DFT results

## Na2SrMnI6 [R3]
r²SCAN+U+rVV10 results
formation energy from the elements: -1.38 eV atom⁻¹

## YCuAuGa2 [P4/nmm]
r2SCAN results
remark: metallic, and in good metals electrons carry most of the heat
Pugh's ratio B/G: 2.68
speed of sound (longitudinal): 4.22 km/s
transverse acoustic velocity: 2.11 km/s
average sound speed v_avg: 2.36 km/s
θD: 268 K
minimum phonon thermal conductivity: 0.68 W/(m·K)

## SmMn4Co8 [I4/mmm]
r2SCAN results
remark: 4f moments left out
normalized volume derivative of the magnetic moment, (V/M)(dM/dV): 0.69
modulus of hydrostatic compression: 129 GPa

## CaIn2N2 [R-3m]
r2SCAN results
400–700 nm absorption cross section per volume of a sphere in water in the small-particle limit: 12 μm²/μm³
700–1350 nm absorption cross section per volume of a sphere in water in the small-particle limit: 2.8 μm²/μm³